- otherwise hydrogen-covered (0001) face of 4H-SiC with bilayer steps, reaction C2H4(g) → C2H4* (addition to dangling bonds; one C atom bonds to each site) at an atom of a step's edge and the lower terrace's nearest (bare C and bare Si), 2.62 nm² cell: r2SCAN+rVV10 C-C distance at the transition state (a bond that the reaction forms) 2.93 Å, C-Si distance at the transition state (a bond that the reaction forms) 3.09 Å, lower bound on the transition state's imaginary frequency 127 cm-1